Calculations on MoO2Cl2 adsorbed on a full inhibitor layer of methanesulfonic acid (bound by MeSO3H + OH* → CH3SO3* + H2O; 3.6 per nm²), less one molecule per cell, on amorphous Al2O3 with 7.2 OH/nm² (supercell area of 1.11 nm²) with optB88-vdW//r2SCAN+rVV10 (remark: not checked against measurements; includes a rearrangement of the surface; one patch of a glass that a learned potential made; the slab has a lower form) yield a molecular adsorption energy (negative if bound) of -1.29 eV.